Compound, Space group, Functional, Isotropic shear modulus μ (Hill approximation) [GPa], Hill-averaged Young's modulus [GPa], Poisson's ratio νH in the Hill approximation, Polycrystalline P-wave velocity [km s⁻¹], Polycrystalline shear wave velocity [km s⁻¹], Debye temperature (elastic) [K]
BaCaMg, "Imma, #74", PET-MAD-S 1.6 (machine-learned potential), 10.98, 26.90, 0.225, 3.433, 2.044, 193.1